DFT results

ordered In0.6Ga0.4Sb [No. 160] was studied in DFT-r2SCAN, where its lowest optical phonon at the zone centre (negative if imaginary) equals 27.76 cm⁻¹, its mean lattice thermal conductivity at 300 K equals 11.84 W/(m K), its lattice thermal conductivity across the c axis at 300 K equals 12.57 W/(m K) and its mean lattice thermal conductivity at 300 K with a single isotope of each element equals 11.95 W/(m K). Within DFT-r2SCAN, zincblende Si0.5Ge0.5 [No. 216] (+1% [110] uniaxial strain, lateral dimensions fixed) is found to have a calculated band gap of 0.72 eV. In experiments on Si0.5Ge0.5 (alloy, amorphous), the optical gap is 1.43 eV (film, hydrogenated a-Si,Ge:H, about 50 at.% Ge, magnetron sputtered, Tauc plot). MgCN2 (magnesium carbodiimide) [No. 166] was studied in DFT-HSE06, where its volume equals 10.9 Å³/atom. MoPt3 [No. 59] was studied in DFT-r2SCAN, where its volume equals 15.2 Å³/atom. Within PET-OMAD-S (machine-learned potential), ZrPd2Cd [No. 225] is found to have a longitudinal speed of sound in a polycrystal of 4.393 km/s, a transverse speed of sound in a polycrystal of 1.924 km/s and an elastic Debye temperature of 250.9 K. BeZn3Te3S [No. 8] was studied in DFT-r2SCAN, where its formation energy equals -0.63 eV/atom. Sr2Sc2O5 [No. 12] was studied in SevenNet-0 (machine-learned potential), where its shear modulus (Hill average) equals 41.41 GPa, its Young's modulus (Hill average) equals 105.3 GPa, its Poisson's ratio (Hill average) equals 0.271, its longitudinal speed of sound in a polycrystal equals 5.614 km/s, its transverse speed of sound in a polycrystal equals 3.146 km/s and its elastic Debye temperature equals 420.7 K. RbOsF6 [No. 166] was studied in mBJ, where its net magnetic moment equals 0.38 μB/atom. Within DFT-HSE06, PdSnTe [No. 216] is found to have a density of states within about 0.2 eV of the Fermi level of 0.142 states/eV per atom, a shear modulus (Hill average) of 21.14 GPa, a Young's modulus (Hill average) of 58.08 GPa, an elastic constant C11 of 118.1 GPa, an elastic constant C12 of 55.99 GPa and an elastic constant C44 of 16.27 GPa. Within rVV10, dehydroxylated pyrophyllite (Al2Si4O11) (remark: without LO-TO splitting) is found to have a highest zone-center phonon frequency of 1078 cm-1. Within PET-OMat-S (machine-learned potential), BaAg2Ge3 [No. 191] is found to have a volume of 23.0 Å³/atom. Cs2PdH6 [No. 225] was studied in PBEsol+DMFT, where its largest lasting moment of a d shell in the paramagnet equals 0.031 μB and its largest instantaneous moment of a d shell equals 0.833 μB.